First-principles data

At the r2SCAN+D3(BJ) level, Pd1 Pt5 Te12 in C2/m shows an average Te-site bond length (3 nearest neighbors) of 2.691 Å.
At the rev-vdW-DF2 level, Cr1 P1 Te3 in C2/m shows an average Te-site bond length (3 nearest neighbors) of 2.687 Å.
At the r2SCAN+rVV10 level, Re1 Ta4 Te10 in Cm shows an average Te-site bond length (3 nearest neighbors) of 2.772 Å.
At the r²SCAN level, Au1 Cd1 K1 Te2 in P2/c shows an average Te-site bond length (3 nearest neighbors) of 2.800 Å.
According to HSE06+D3, Al2 Ga1 Te3 in C2/m has an average Te-site bond length (3 nearest neighbors) of 2.672 Å.
At the r2SCAN+D3(BJ) level, Pt1 Te6 Ti1 V1 in Cm shows an average Te-site bond length (3 nearest neighbors) of 2.727 Å.
At the r2SCAN+rVV10 level, Nb1 Te4 W1 in Cm shows an average Te-site bond length (3 nearest neighbors) of 2.765 Å.
According to r2SCAN+rVV10, Sn3Te4 in P21/c has an average Te-site bond length (3 nearest neighbors) of 3.063 Å.